Relaxed structures from a DFT study of an O vacancy near the interface of Al2O3 on As-terminated In0.5Ga0.5As(001)

They can include metastable forms and reference structures, such as a clean host or a free molecule. Learned potentials proposed many of the starting structures, and made any amorphous part.

A periodic cell (Al116As112Ga48H8In48O161, charge +1, net moment 1 μB), relaxed in HSE06:
493
Lattice="11.849 11.7451 0 -11.849 11.7451 0 -0.5169 -0.4714 31.2563" pbc="T T T"
As 4.167 4.743 0.212
As -7.307 10.634 0.229
As -10.86 12.495 0.199
As 0.951 12.499 0.22
As 7.941 13.815 0.222
As 4.155 16.433 0.182
As -3.679 7.753 0.281
As -3.881 13.823 0.267
As -3.737 19.474 0.265
As -1.143 4.901 0.405
H 5.264 5.789 0.355
As -1.219 16.568 0.352
H 5.243 17.481 0.363
As 0.634 18.243 0.372
As 0.732 6.552 0.505
As 3.471 9.361 0.636
As 9.593 9.688 0.608
As -2.21 9.714 0.658
In -0.009 2.793 1.524
In 5.802 8.732 1.544
In -5.963 8.796 1.523
In -0.037 14.522 1.546
Ga 2.681 11.495 1.6
Ga -9.056 11.718 1.6
Ga 8.539 11.756 1.73
In 5.751 14.693 1.669
In -6.087 14.765 1.686
Ga -3.296 11.771 1.773
Ga 2.582 17.466 1.795
In -0.141 20.355 1.8
Ga 2.664 5.748 1.923
Ga -2.802 5.959 1.884
In -0.115 8.642 1.898
Ga -2.818 17.692 1.859
As 4.14 13.083 3.005
As 4.149 19.051 2.987
As -4.437 4.431 3.082
As -10.327 10.146 3.104
As -7.673 13.193 3.097
As -1.728 13.164 3.118
As 10.121 13.16 3.057
As -4.425 16.194 3.132
As 4.219 7.226 3.193
As -4.549 10.198 3.246
As 7.265 10.192 3.189
As 1.44 4.138 3.291
As 1.428 10.167 3.308
As 1.429 15.901 3.262
As -1.673 7.324 3.525
As -1.66 19.068 3.48
In 11.694 11.629 4.536
In 5.682 11.689 4.63
Ga -3.119 14.607 4.597
Ga 8.728 14.596 4.571
In 5.729 17.579 4.553
Ga 2.837 20.45 4.621
In 5.755 5.766 4.702
Ga 2.832 8.669 4.692
Ga 8.693 8.789 4.748
In -6.146 11.708 4.653
In -0.222 11.656 4.672
Ga 2.88 14.52 4.658
Ga -8.974 14.554 4.739
In -0.097 5.672 4.768
Ga -3.15 8.795 4.799
In -0.099 17.428 4.758
As -1.796 4.26 6.147
As -4.559 7.257 6.128
As -7.696 10.191 6.118
As 4.158 10.191 6.143
As 10.122 10.239 6.129
As -10.406 13.047 6.099
As -4.493 13.142 6.096
As 1.458 13.084 6.117
As 7.349 13.131 6.058
As 4.217 16.054 6.081
As 1.495 18.977 6.123
As 4.212 4.276 6.197
As 1.475 7.207 6.176
As -1.762 10.23 6.222
As -1.783 16.022 6.16
As -4.518 19.013 6.159
In -0.152 2.788 7.575
Ga 2.818 5.747 7.637
Ga -3.168 5.775 7.591
In -6.112 8.733 7.626
In -0.151 8.688 7.622
In 5.75 8.735 7.636
Ga -9.068 11.613 7.627
Ga 2.791 11.629 7.632
Ga -3.149 11.692 7.626
Ga 8.725 11.687 7.573
In -0.142 14.556 7.593
In 5.786 14.586 7.587
Ga -3.142 17.534 7.615
Ga 2.828 17.496 7.583
In -0.15 20.444 7.579
In -6.057 14.551 7.658
As -4.509 4.314 9.088
As 1.418 4.28 9.061
As -1.792 7.235 9.071
As 4.165 7.227 9.081
As -10.424 10.146 9.096
As -4.503 10.203 9.081
As 1.433 10.159 9.104
As 7.375 10.212 9.062
As -7.683 13.079 9.098
As -1.754 13.122 9.077
As 4.183 13.114 9.071
As 10.089 13.108 9.063
As -4.495 16.067 9.105
As 1.439 16.05 9.051
As -1.763 18.997 9.072
As 4.158 18.963 9.063
In -0.179 -0.113 10.543
Ga -3.113 2.842 10.525
Ga 2.79 2.827 10.541
In -0.215 5.725 10.529
Ga -3.106 14.594 10.54
Ga 2.802 14.586 10.531
In -0.197 17.481 10.531
In -6.132 5.762 10.568
In 5.72 5.763 10.58
Ga -3.142 8.731 10.56
Ga 2.792 8.658 10.559
Ga 8.719 8.739 10.557
In -6.082 11.631 10.599
In -0.177 11.638 10.552
In 5.784 11.651 10.567
Ga 2.785 20.389 10.552
As 1.391 1.398 11.993
As -1.759 4.24 12.047
As -4.537 7.247 12.006
As 1.374 7.186 11.997
As -7.654 10.079 11.998
As 4.211 10.104 11.985
As -1.758 10.192 12.045
As 10.096 10.193 12.049
As -4.475 13.165 12.021
As 1.4 13.157 11.988
As 7.379 13.166 12.019
As -1.747 15.994 12.049
As 1.38 18.93 12.011
As -4.527 18.997 12.005
As 4.139 4.272 12.06
As 4.143 16.021 12.059
Ga -9.052 11.609 13.318
Ga 2.809 11.625 13.313
Ga -3.186 5.734 13.414
Ga -3.183 17.48 13.416
Ga 2.68 5.696 13.496
In -0.176 8.673 13.499
Ga -3.086 11.742 13.496
Ga 8.77 11.745 13.497
In 5.803 14.603 13.548
Ga 2.686 17.436 13.503
In -0.178 20.416 13.505
In -0.159 2.812 13.598
In -6.09 8.657 13.591
In 5.765 8.671 13.581
In -6.054 14.597 13.551
In -0.156 14.559 13.6
As -10.417 10.257 14.826
As 1.438 10.266 14.815
As -7.706 13.014 14.806
As 4.151 13.027 14.807
As -1.866 7.168 14.874
As 4.023 7.156 14.933
As -4.443 10.28 14.901
As 7.414 10.281 14.9
As -1.865 18.909 14.88
As 4.025 18.888 14.946
As -1.702 1.359 15.148
As 1.391 4.262 15.146
As -4.535 4.433 15.058
As -1.71 13.106 15.144
As -4.537 16.174 15.055
As 1.391 16.007 15.152
Ga -3.06 8.797 16.32
Ga 8.788 8.792 16.324
Ga -8.996 8.874 16.294
Ga 2.851 8.883 16.292
In -6.231 11.55 16.377
In 5.629 11.558 16.368
Ga -9.067 14.287 16.431
Ga 2.783 14.292 16.433
Ga -3.138 2.952 16.465
In -0.322 5.805 16.486
Ga -3.15 14.689 16.472
In -0.324 17.546 16.495
In 5.513 5.736 16.566
In -11.925 11.524 16.615
In -0.078 11.53 16.604
In 5.525 17.483 16.583
As -5.271 7.993 17.532
As 0.742 8.004 17.498
As 6.58 7.981 17.52
As 0.744 19.741 17.507
H -3.428 12.082 17.736
H 8.425 12.093 17.722
As 7.318 13.13 17.748
As -9.72 12.328 17.805
As 2.125 12.336 17.791
As -4.538 13.116 17.762
As -7.277 15.271 17.769
As 4.554 15.287 17.797
As -1.199 9.491 17.922
As -7.167 9.606 17.88
As 4.699 9.612 17.874
As -1.198 21.228 17.928
As -1.858 4.519 18.255
As -1.868 16.263 18.26
H 1.068 7.713 18.948
H 1.067 19.451 18.959
Al 3.004 3.934 19.454
Al 2.98 15.736 19.464
O 9.58 11.508 19.732
O 1.404 4.641 19.771
O -2.287 11.515 19.754
O 1.377 16.433 19.795
O -4.98 17.633 19.845
Al -0.171 3.731 19.873
O -4.993 5.919 19.852
Al -4.955 7.849 19.932
Al 6.908 7.831 19.917
Al -0.191 15.499 19.887
O -0.014 1.938 19.989
Al -3.232 5.72 19.977
O -0.032 13.711 19.972
Al -3.227 17.445 19.997
Al -10.297 12.759 20.108
Al 1.545 12.807 20.079
O -4.939 9.611 20.248
O 6.925 9.602 20.196
Al -4.413 13.478 20.189
Al 7.451 13.487 20.172
O 4.501 12.113 20.319
O -3.092 7.492 20.412
O -7.372 12.059 20.359
O -3.078 19.217 20.41
Al -1.48 1.054 20.494
O -2.735 2.342 20.516
Al -3.545 10.673 20.538
Al 8.311 10.66 20.496
Al -1.477 12.803 20.506
O -2.754 14.08 20.538
O 3.813 5.141 20.584
Al 5.598 10.818 20.589
O 3.79 16.941 20.594
Al -6.247 10.81 20.687
Al 4.493 13.73 20.737
O -9.12 14.226 20.702
O 2.724 14.267 20.684
O -5.784 14.514 20.727
O 6.097 14.546 20.705
Al -7.371 13.673 20.789
Al 5.463 5.733 20.89
Al -6.395 5.758 20.902
O 7.107 11.906 20.917
O -4.755 11.911 20.971
Al 2.128 5.819 21.061
O -6.426 7.517 21.141
O 5.444 7.498 21.097
Al 2.099 17.605 21.095
O -10.715 11.581 21.322
O 1.11 11.632 21.278
O 2.629 7.503 21.408
O 2.606 19.273 21.531
O -0.71 3.856 21.599
O -3.114 4.959 21.601
O 0.393 6.373 21.61
O -0.728 15.595 21.618
O -3.14 16.688 21.63
Al -2.014 8.251 21.661
O 0.365 18.131 21.674
Al -2.014 19.972 21.676
O -0.316 8.888 21.845
O -2.721 9.877 21.886
O 9.129 9.863 21.852
O -0.305 20.601 21.916
Al -2.522 3.323 22.013
Al 4.135 8.314 22.005
O 4.715 10.034 21.996
Al -2.553 15.051 22.035
Al -7.719 8.312 22.088
O -7.121 10.022 22.109
O -1.389 0.746 22.272
O -1.375 12.496 22.286
O -5.61 5.13 22.417
Al 1.076 7.849 22.376
Al 0.638 10.402 22.361
O -5.641 16.846 22.425
Al 0.637 22.109 22.413
O 1.979 4.732 22.517
O -7.45 14.351 22.529
O 4.413 14.411 22.488
Al -5.703 15.049 22.48
Al 6.177 15.075 22.453
O 1.969 16.505 22.529
Al 1.052 19.557 22.531
Al 0.183 4.975 22.638
O 7.79 14.3 22.648
Al 2.687 3.149 22.704
O -4.095 14.274 22.677
Al 2.701 14.932 22.681
Al 0.165 16.707 22.666
Al -3.918 5.9 22.918
Al -3.962 17.625 22.943
O -2.551 7.156 22.985
O 1.923 9.396 23.011
O -2.596 18.891 22.992
O -9.961 9.388 23.214
Al -2.118 10.856 23.224
Al 9.691 10.866 23.18
Al -0.462 1.829 23.334
O 1.219 2.394 23.318
Al -0.453 13.604 23.33
O 1.227 14.18 23.29
Al 4.777 10.981 23.555
O -1.753 3 23.677
O 4.09 7.716 23.713
Al -7.032 10.928 23.681
O 5.872 12.496 23.727
O -1.791 14.727 23.686
O -7.754 7.797 23.827
O -0.438 10.758 23.817
O -5.987 12.431 23.818
O -0.504 22.474 23.802
O -3.406 11.74 24.016
O 8.438 11.762 24.002
O -8.38 12.198 24.025
Al -4.406 13.195 24.04
Al 7.449 13.225 24.004
O 1.228 7.305 24.079
O 3.52 12.267 24.093
O -4.737 7.065 24.223
O 7.064 7.054 24.221
O 1.225 18.956 24.217
O -0.399 5.161 24.33
O -5.78 14.833 24.346
O 6.11 14.896 24.309
O -0.441 16.872 24.347
O -3.529 4.859 24.386
O 6.102 10.011 24.359
Al -7.259 13.628 24.44
Al 4.621 13.692 24.404
O -3.59 16.575 24.415
Al 2.574 8.572 24.538
O -2.779 9.425 24.525
O 9.011 9.433 24.519
O -5.726 9.945 24.48
O 3.207 3.232 24.634
Al -3.009 7.702 24.622
O 3.221 15.061 24.596
Al -3.073 19.459 24.613
Al -9.307 8.489 24.696
Al -6.411 7.217 24.812
Al 5.371 7.154 24.776
O 3.744 9.977 24.829
Al -1.89 4.286 24.904
Al -1.94 16.014 24.908
O -0.059 1.361 25.014
Al -4.119 10.415 24.986
Al 7.678 10.445 24.952
O -0.026 13.185 25.016
Al -5.167 4.629 25.088
Al -5.216 16.308 25.132
Al 1.499 2.371 25.202
O -8.063 10.036 25.155
Al 1.535 14.18 25.168
O 5.132 17.243 25.247
O 5.089 5.446 25.266
Al 0.805 6.112 25.315
Al -12.101 11.424 25.388
Al -0.117 11.494 25.392
Al 0.836 17.628 25.43
Al -9.089 11.446 25.471
Al 3.005 11.463 25.644
Al 3.57 4.569 25.811
O -3.965 13.37 25.824
O 7.872 13.407 25.792
Al 3.632 16.367 25.792
O 2.453 5.861 25.936
O -10.625 10.685 25.913
O 1.354 10.743 25.925
O -2.285 18.705 25.931
O -2.243 6.963 25.959
Al 5.281 9.835 25.973
O 2.537 17.677 26
Al -6.457 9.851 26.174
O 2.437 13.076 26.245
O 4.925 13.706 26.233
O 1.017 15.551 26.176
O 0.971 3.632 26.251
O 5.305 8.071 26.299
O 2.232 8.423 26.292
O -9.412 12.976 26.256
O -6.936 13.513 26.287
O -2 3.431 26.446
O -6.445 8.061 26.362
O 2.195 20.182 26.448
O 10.225 11.746 26.468
O -1.507 11.795 26.49
O -2.008 15.177 26.457
Al -2.366 1.651 26.594
O 7.06 10.257 26.585
Al -2.343 13.397 26.623
O -4.644 10.254 26.652
Al 6.533 14.079 26.737
O 6.809 15.84 26.74
Al -5.331 13.972 26.781
O -5.105 15.743 26.77
O 0.312 6.704 26.917
O 4.377 11.107 26.862
O 0.285 18.339 27.017
Al -1.276 19.255 27.214
Al -1.257 7.539 27.272
O -0.683 9.236 27.279
Al 1.154 9.542 27.325
O -0.73 20.944 27.283
O 3.53 3.765 27.438
O 3.529 15.592 27.427
Al 1.113 21.32 27.436
Al 2.15 6.977 27.452
Al 3.498 13.777 27.497
Al 2.162 18.69 27.544
Al -8.354 13.668 27.559
Al 1.127 15.412 27.947
Al 1.105 3.606 27.977
Al 5.191 7.579 28.028
Al -1.177 10.818 27.985
Al 10.529 10.765 27.964
Al -6.6 7.56 28.065
O 3.819 6.476 28.224
Al -2.15 3.668 28.297
Al -5.069 4.815 28.35
Al -4.061 9.975 28.307
Al 7.603 10.005 28.256
Al -2.161 15.439 28.323
O 3.86 18.259 28.311
O -2.491 1.9 28.362
O -3.359 8.412 28.376
O 8.281 8.448 28.383
O -11.505 11.107 28.372
O 0.504 11.118 28.364
O -4.972 13.658 28.439
O -2.479 13.667 28.392
O 6.88 13.759 28.4
Al -5.122 16.524 28.352
O -5.299 18.258 28.413
O -5.218 6.551 28.465
O 1.858 2.066 28.575
O 1.803 8.436 28.637
Al 4.723 11.228 28.622
O 1.842 13.877 28.57
O -0.485 15.863 28.615
O -0.49 4.039 28.692
O 1.691 5.203 28.718
O -7.15 9.12 28.708
O -2.73 11.099 28.748
O 8.98 11.083 28.712
O -3.417 16.619 28.745
O 1.729 17.01 28.688
O -3.369 4.868 28.769
O -1.479 6.697 28.844
O 4.704 9.123 28.758
O -9.002 10.94 28.75
O -1.587 18.497 28.797
O 1.714 20.112 28.779
O 4.43 13.089 28.875
Al 3.599 4.836 28.956
O 6.496 11.182 29.01
O -7.406 12.963 28.981
Al 3.644 16.597 28.97
Al -3.364 6.813 29.12
Al -7.021 11.102 29.095
O -5.197 11.078 29.128
Al -3.47 18.582 29.075
O 2.989 11.03 29.195
Al -3.814 12.513 29.245
Al 7.961 12.535 29.188
O -6.438 15.759 29.224
O 5.434 15.826 29.205
Al -0.085 17.528 29.183
Al -10.338 12.152 29.257
Al 1.57 12.204 29.339
Al -0.077 5.662 29.376
Al -8.809 9.274 29.501
Al 3.076 9.262 29.577
Al -6.174 14.031 29.725
Al 5.658 14.082 29.68
H 9.465 9.42 30.427
H -2.312 9.452 30.485

A periodic cell (Al116As112Ga48H8In48O161), relaxed in HSE06:
493
Lattice="11.849 11.7451 0 -11.849 11.7451 0 -0.5169 -0.4714 31.2563" pbc="T T T"
As 4.194 4.751 0.216
As -7.359 10.746 0.206
As -10.928 12.447 0.166
As 0.956 12.478 0.212
As -3.917 13.744 0.245
As 7.938 13.814 0.213
As 4.148 16.412 0.173
As -3.703 7.76 0.259
As -1.231 16.536 0.344
As 0.618 18.211 0.33
As -3.753 19.451 0.274
As -1.151 4.902 0.43
H 5.301 5.784 0.369
H 5.228 17.468 0.364
As 0.74 6.534 0.54
As 9.582 9.665 0.61
As 3.454 9.32 0.651
As -2.219 9.696 0.665
In -0.046 2.751 1.498
In -6.072 8.848 1.461
In -0.053 14.493 1.542
In 5.79 8.708 1.552
Ga 2.675 11.465 1.6
Ga -9.124 11.684 1.589
Ga 8.528 11.741 1.715
In -6.112 14.731 1.674
In 5.746 14.681 1.652
Ga -3.33 11.739 1.763
Ga 2.553 17.448 1.771
In -0.15 20.311 1.78
Ga 2.67 5.724 1.93
Ga -2.831 5.966 1.876
In -0.128 8.627 1.907
Ga -2.828 17.659 1.854
As 4.133 13.069 2.995
As 4.117 19.038 2.967
As -4.457 4.426 3.077
As -1.751 13.133 3.107
As 10.091 13.148 3.062
As -7.721 13.177 3.087
As -4.441 16.159 3.121
As 1.474 21.87 3.109
As 4.213 7.203 3.208
As -4.595 10.166 3.22
As 7.253 10.18 3.185
As 1.425 4.1 3.271
As 1.417 10.15 3.315
As 1.414 15.88 3.251
As -1.697 7.314 3.527
As -1.675 19.043 3.474
In 11.661 11.613 4.537
In 5.702 17.576 4.534
In -6.178 11.695 4.626
In 5.669 11.676 4.622
Ga 2.869 14.505 4.645
Ga -3.134 14.582 4.588
Ga 8.704 14.589 4.568
Ga 2.811 20.431 4.607
In -0.111 5.646 4.741
In 5.75 5.734 4.699
Ga 2.82 8.649 4.694
Ga 8.681 8.771 4.737
In -0.239 11.641 4.666
Ga -8.991 14.538 4.737
In -0.113 17.406 4.75
Ga -3.185 8.786 4.784
As -1.811 4.25 6.14
As -4.583 7.243 6.12
As -7.718 10.176 6.105
As 4.145 10.178 6.14
As 10.097 10.222 6.131
As -10.427 13.03 6.094
As -4.518 13.12 6.082
As 1.444 13.07 6.108
As 7.329 13.12 6.057
As 4.2 16.044 6.072
As 1.475 18.959 6.118
As 4.194 4.26 6.197
As 1.453 7.185 6.165
As -1.787 10.215 6.21
As -1.799 16.001 6.152
As -4.529 18.994 6.151
In -0.169 2.775 7.567
Ga 2.801 5.735 7.63
Ga -3.185 5.766 7.58
In -6.134 8.723 7.615
In -0.172 8.673 7.606
In 5.738 8.719 7.626
Ga -9.087 11.596 7.617
Ga 2.776 11.616 7.624
Ga -3.169 11.679 7.615
Ga 8.704 11.675 7.57
In -6.073 14.533 7.648
In -0.155 14.541 7.584
In 5.767 14.577 7.58
Ga -3.154 17.517 7.607
Ga 2.811 17.482 7.576
In -0.167 20.428 7.573
As 1.424 16.036 9.046
As -4.524 4.304 9.081
As 1.403 4.267 9.054
As -1.809 7.225 9.064
As 4.15 7.216 9.074
As -10.441 10.132 9.091
As 1.414 10.145 9.092
As -4.522 10.191 9.074
As 7.357 10.198 9.058
As -7.701 13.065 9.09
As -1.771 13.108 9.067
As 4.166 13.103 9.065
As 10.072 13.097 9.057
As -4.511 16.053 9.096
As -1.779 18.982 9.068
As 4.141 18.951 9.056
In -0.194 -0.123 10.536
Ga -3.127 2.832 10.517
Ga 2.777 2.817 10.533
In -0.229 5.716 10.52
Ga 2.777 8.649 10.55
In -0.191 11.627 10.542
Ga -3.12 14.584 10.53
Ga 2.787 14.574 10.526
In -0.211 17.468 10.525
Ga 2.77 20.378 10.546
In 5.707 5.753 10.57
Ga -3.158 8.722 10.552
Ga 8.704 8.727 10.551
In -6.097 11.622 10.591
In 5.769 11.641 10.561
In 5.703 17.498 10.56
As 1.377 1.39 11.986
As -1.771 4.231 12.039
As -4.551 7.239 11.999
As 1.361 7.176 11.988
As -7.669 10.072 11.991
As 4.195 10.096 11.978
As -1.773 10.185 12.038
As 10.081 10.183 12.042
As 1.384 13.146 11.983
As -4.488 13.158 12.013
As 7.367 13.156 12.013
As -1.762 15.984 12.042
As 1.365 18.919 12.004
As -4.542 18.987 12
As 4.127 4.263 12.052
As 4.131 16.009 12.052
Ga -9.064 11.605 13.312
Ga 2.798 11.619 13.31
Ga -3.198 5.726 13.405
Ga -3.195 17.471 13.411
Ga 2.671 5.688 13.489
In -0.186 8.668 13.488
Ga -3.098 11.738 13.489
Ga 8.759 11.737 13.492
In -6.063 14.593 13.546
In 5.794 14.595 13.542
Ga 2.673 17.425 13.493
In -0.192 20.408 13.496
In -0.17 2.805 13.592
In -6.102 8.655 13.584
In 5.752 8.666 13.575
In -0.171 14.552 13.596
As -10.433 10.253 14.814
As 1.424 10.259 14.808
As -7.716 13.012 14.798
As 4.144 13.021 14.804
As -1.877 7.163 14.861
As 4.013 7.151 14.925
As -4.458 10.282 14.895
As 7.4 10.277 14.897
As -1.878 18.903 14.874
As 4.013 18.88 14.928
As -4.542 4.426 15.05
As -1.713 1.353 15.143
As 1.381 4.256 15.138
As -1.726 13.102 15.144
As 1.376 16.002 15.144
As -4.549 16.171 15.052
Ga -3.074 8.791 16.305
Ga 8.775 8.786 16.32
Ga -9.004 8.871 16.271
Ga 2.845 8.881 16.284
In -6.247 11.55 16.377
In 5.622 11.557 16.374
Ga -9.07 14.287 16.43
Ga 2.774 14.292 16.427
Ga -3.145 2.949 16.465
In -0.332 5.802 16.473
Ga -3.166 14.688 16.477
In -0.335 17.545 16.492
In 5.503 5.738 16.567
In -11.932 11.522 16.612
In -0.088 11.528 16.599
In 5.515 17.483 16.567
As -5.283 7.994 17.512
As 0.731 8 17.489
As 6.575 7.976 17.528
As 0.735 19.742 17.493
H -3.451 12.091 17.741
H 8.416 12.097 17.733
As -9.724 12.323 17.795
As 2.115 12.335 17.779
As -4.561 13.126 17.774
As 7.31 13.134 17.757
As -7.281 15.28 17.764
As 4.54 15.303 17.783
As -1.212 9.486 17.905
As -7.188 9.597 17.859
As 4.688 9.603 17.869
As -1.209 21.226 17.919
As -1.857 4.521 18.247
As -1.871 16.276 18.271
H 1.048 7.704 18.94
H 1.06 19.453 18.946
Al 3.02 3.926 19.474
Al 2.984 15.762 19.466
O 9.599 11.527 19.734
O -2.265 11.556 19.709
O 1.422 4.644 19.779
O -4.996 5.939 19.834
O 1.384 16.468 19.805
Al -0.163 3.749 19.872
Al 6.918 7.846 19.93
Al -4.946 7.871 19.912
Al -0.18 15.534 19.895
O -4.967 17.642 19.859
O -0.01 1.961 19.98
Al -3.236 5.73 19.962
O -0.019 13.745 19.973
Al -3.216 17.462 20.024
Al -10.298 12.778 20.096
Al 1.555 12.831 20.066
O -4.919 9.639 20.216
O 6.943 9.622 20.193
Al -4.41 13.5 20.204
Al 7.456 13.508 20.184
O 4.517 12.115 20.326
O -3.082 7.502 20.385
O -7.324 12.064 20.374
O -3.066 19.233 20.43
Al -1.467 1.073 20.507
O -2.727 2.359 20.512
Al -3.508 10.691 20.491
Al 8.335 10.68 20.505
Al -1.47 12.836 20.487
O -2.749 14.11 20.542
O 3.833 5.127 20.609
Al 5.628 10.836 20.618
O 2.732 14.28 20.643
O 3.794 16.969 20.591
Al -6.194 10.836 20.734
Al 4.488 13.734 20.742
O -9.114 14.205 20.685
O 6.088 14.558 20.698
Al -7.375 13.67 20.834
O -5.788 14.519 20.761
Al 5.479 5.742 20.911
Al -6.393 5.789 20.891
O 7.127 11.924 20.926
O -4.702 11.925 20.99
Al 2.148 5.797 21.088
O -6.413 7.549 21.126
O 5.459 7.511 21.104
Al 2.108 17.635 21.106
O -10.709 11.606 21.311
O 1.135 11.646 21.262
O 2.66 7.481 21.425
O 2.622 19.301 21.536
O -0.719 3.89 21.585
O -3.125 4.975 21.585
O 0.419 6.373 21.622
Al -1.989 8.249 21.634
O -0.716 15.638 21.623
O -3.124 16.715 21.662
O 0.378 18.17 21.702
Al -1.999 19.995 21.693
O -0.281 8.883 21.818
O -2.679 9.884 21.823
O 9.15 9.882 21.856
O -0.297 20.649 21.942
Al -2.512 3.348 22.005
Al 4.153 8.32 22.022
O 4.755 10.037 22.016
Al -2.534 15.075 22.043
Al -7.699 8.336 22.094
O -7.072 10.036 22.133
O -1.386 0.77 22.281
Al 0.678 10.399 22.331
O -1.358 12.505 22.258
O -5.616 5.16 22.403
Al 1.104 7.85 22.375
Al -11.201 10.421 22.438
Al 6.167 15.103 22.444
O -5.621 16.866 22.449
O 1.956 4.686 22.53
O 4.399 14.438 22.475
Al -5.698 15.068 22.508
O 1.981 16.543 22.546
Al 1.071 19.615 22.528
Al 0.171 4.982 22.647
O 7.787 14.344 22.631
O -7.47 14.371 22.553
O -4.073 14.306 22.693
Al 2.71 14.973 22.723
Al 0.176 16.738 22.688
Al 2.66 3.122 22.808
Al -3.925 5.919 22.905
O -2.537 7.151 22.955
O 1.97 9.397 22.986
Al -3.937 17.644 22.99
O -2.566 18.914 23.019
O -9.926 9.437 23.189
Al -2.088 10.844 23.178
Al 9.705 10.859 23.217
Al -0.425 13.593 23.307
O 1.238 14.204 23.282
Al -0.512 1.799 23.424
O 1.191 2.321 23.416
Al 4.819 10.996 23.568
O -1.755 3.039 23.677
O 4.124 7.706 23.725
Al -7.021 10.949 23.704
O 5.876 12.539 23.669
O -1.75 14.733 23.682
O -7.733 7.814 23.828
O -0.411 10.742 23.773
O -5.978 12.464 23.769
O -0.466 22.562 23.839
O -3.372 11.731 23.977
O 8.435 11.798 23.958
Al -4.379 13.175 24.013
Al 7.455 13.249 23.968
O 1.242 7.334 24.086
O -8.367 12.218 24.05
O 3.543 12.261 24.097
O -4.724 7.104 24.22
O 7.099 7.084 24.243
O 1.208 19.064 24.233
O -0.39 5.182 24.339
O 6.086 14.936 24.293
O -3.544 4.888 24.378
O -2.725 9.415 24.436
O 6.155 10.086 24.403
Al -7.246 13.643 24.443
Al 4.63 13.698 24.396
O -5.775 14.852 24.355
O -0.431 16.912 24.382
Al 2.607 8.578 24.538
O 9.035 9.493 24.487
O -5.703 10.029 24.543
O -3.556 16.596 24.475
Al -2.966 7.698 24.603
O 3.224 15.056 24.602
Al -3.045 19.524 24.626
O 3.195 3.234 24.662
Al -9.264 8.559 24.694
Al 5.402 7.145 24.797
Al -6.392 7.266 24.841
O 3.789 9.968 24.825
Al -1.9 4.336 24.91
Al -1.903 15.983 24.926
Al -4.047 10.399 24.968
Al 7.739 10.523 25.014
O 0.007 13.132 24.967
Al -5.185 4.657 25.082
O -8.071 10.038 25.11
O -0.198 1.4 25.16
Al 1.538 14.14 25.183
Al -5.186 16.283 25.188
Al 1.447 2.353 25.281
O 5.125 5.442 25.308
Al 0.788 6.16 25.332
O 5.118 17.285 25.253
Al -0.093 11.452 25.357
Al 0.777 17.797 25.433
Al -12.128 11.421 25.507
Al -9.09 11.436 25.482
Al 3.032 11.442 25.641
O 7.879 13.448 25.743
Al 3.578 4.573 25.83
O -3.939 13.346 25.796
Al 3.621 16.377 25.787
O 2.439 5.848 25.938
O -2.18 6.953 25.926
O -10.622 10.64 25.93
O 1.382 10.7 25.879
Al 5.321 9.831 25.993
O 2.456 17.622 25.987
O -2.21 18.917 25.98
Al -6.432 9.937 26.233
O 4.952 13.675 26.215
O 0.985 15.422 26.23
O 0.961 3.627 26.306
O 5.339 8.062 26.316
O 2.295 8.409 26.294
O 9.979 11.602 26.32
O -9.434 12.955 26.285
O 2.456 13.037 26.251
O -6.932 13.514 26.267
O -1.999 3.454 26.428
O -6.418 8.115 26.389
Al -2.32 1.635 26.509
O -1.452 11.795 26.489
O -1.997 15.151 26.472
O 2.288 20.126 26.457
O -4.4 10.177 26.636
O 7.086 10.25 26.626
Al -2.329 13.373 26.626
Al 6.552 14.094 26.716
O 6.797 15.863 26.733
Al -5.313 13.905 26.771
O -5.072 15.674 26.811
O 0.319 6.748 26.935
O 4.379 11.076 26.887
O 0.266 18.395 27.082
Al -1.312 7.573 27.335
O -0.625 9.248 27.275
Al 1.205 9.517 27.307
Al -1.271 19.411 27.335
O 3.574 3.754 27.434
O 3.574 15.567 27.4
Al 2.153 6.971 27.454
Al 3.52 13.764 27.478
O -0.588 21.089 27.542
Al 1.294 21.255 27.47
Al -8.336 13.645 27.56
Al 2.219 18.624 27.568
Al 1.086 3.564 28.019
Al 5.195 7.531 28.037
Al -1.055 10.839 27.979
Al 10.468 10.936 27.96
Al 1.117 15.362 27.969
O -0.07 0.247 28.103
Al -6.605 7.568 28.077
O 3.814 6.43 28.225
O 3.925 18.173 28.236
O -2.54 1.88 28.281
Al -2.154 3.635 28.262
Al -5.069 4.85 28.338
O -3.089 8.298 28.275
Al -3.827 9.868 28.254
Al 7.592 9.981 28.304
O 0.622 11.117 28.339
Al -2.146 15.411 28.348
O 8.277 8.417 28.396
O -4.965 13.446 28.396
O -2.468 13.634 28.398
O 6.857 13.751 28.379
Al -5.124 16.445 28.403
O -5.313 18.186 28.441
O -5.174 6.596 28.466
O 1.959 2.113 28.637
O 1.844 8.431 28.637
O -9.674 10.674 28.61
Al -6.725 10.947 28.613
Al 4.735 11.24 28.64
O 1.881 13.86 28.598
O -0.481 15.874 28.629
O -0.503 3.965 28.74
O 1.76 16.966 28.663
O -3.366 4.845 28.762
O 1.681 5.151 28.755
O -7.225 9.053 28.828
O 4.733 9.065 28.785
O -2.575 11.044 28.789
O 8.939 11.071 28.769
O -3.408 16.587 28.761
O -1.595 18.514 28.835
O 1.776 19.914 28.821
O -1.422 6.608 28.875
O -7.403 12.751 28.884
O 4.434 13.092 28.873
Al 3.671 16.55 28.949
Al 3.569 4.79 28.96
O 6.481 11.171 29.038
Al -3.287 6.746 29.146
O -5 10.883 29.137
Al -0.046 17.567 29.1
Al -3.476 18.544 29.088
Al -10.568 12.238 29.154
Al -3.745 12.4 29.248
Al 7.949 12.544 29.16
O -6.403 15.581 29.239
O 5.457 15.837 29.21
O 3.051 11.012 29.272
Al -0.063 5.585 29.427
Al 1.639 12.195 29.366
Al 3.115 9.233 29.596
Al -8.897 9.292 29.558
Al -6.177 13.827 29.678
Al 5.665 14.088 29.671
H -2.399 21.141 30.429
H -2.296 9.452 30.504
